Calculated properties

Q: What does HSE06 give for the H interstitial near the SiO₂/4H-SiC(11-20) interface (0.1 Å deep in the amorphous SiO₂ measured from interface #1, number of bonds: 1 to C for charge +1 e, 2 to Si for charge -1 e) (remark: one site in one model; this method missed its lab check)?
A: The A_iso(29Si) of the atom with the highest spin population, q = 0 is -1195.9 MHz.